| Compound | Case | Method | Remark | log10 of the relative uptake rate on Ru(0001) versus SiOCH at 150 °C | log10 of the relative uptake rate on Ru(0001) versus SiOCH at 250 °C | log10 of the relative uptake rate on Ru(0001) versus SiOCH at 350 °C |
|---|---|---|---|---|---|---|
| pristine Ru(0001) against a methylated amorphous SiO₂ model of SiOCH bearing 2.8 Si-CH₃ and 1.4 OH groups per nm² | initial uptake of dicarbonyl(cyclopentadienyl)cobalt after the inhibitor bis(dimethylamino)dimethylsilane (100 Pa; a full layer wherever it stays), partial pressure of the precursor: 10 Pa | transition-state theory on rev-vdW-DF2//r²SCAN+rVV10 (no better than guessing on published processes) | this method missed its lab check on sticking probabilities; first steps on ideal surfaces, not a film's selectivity; one patch of a glass that a learned potential made; the slab may have a lower form; this approach missed its lab check on selectivity; uptake on Ru(0001) is rough | 15.1 | 12.2 | 10.2 |